DFT results

Calculations on the gas-phase reaction TiH4 + NH3 → TiH3(NH2) + H2 with r2SCAN-D4//PBE0-D3(BJ) (remark: not checked against measurements) yield a reaction enthalpy at 298 K of -142.6 kJ/mol.
Calculations on the gas-phase reaction Cu(P(CH3)3)(acac) → Cu(acac) + P(CH3)3 (acac: acetylacetonate) with PBE0-D3(BJ) (remark: not checked against measurements) yield a reaction enthalpy at 298 K of 177.7 kJ/mol and a reaction entropy at 298 K and 1 bar of 146 J/(mol K).